DFT results

Compound & Case & Method & Remark & Core-level O 1s binding energy (from the vacuum level of the adsorbate-free surface, calibrated to one measured line) [eV] & Core-level O 1s binding-energy shift (relative to the substrate's own line) [eV] \\
\hline
α-cristobalite SiO2(101) with 4.9 single silanols per nm² & surface O atom (bonded to Si, and to Si of the adsorbate; 0.3 Å below the adsorbate-free surface's top heavy atom) beside the adsorbed product of the step O-H* + Si(nPr)Cl3 → O-Si(nPr)Cl2* + HCl, coverage 0.61 per nm² & HSE06 ΔSCF on r2SCAN+rVV10 geometries & its lab check passed, but had no case like this; the product may have lower forms & 538.14 & 0.19 \\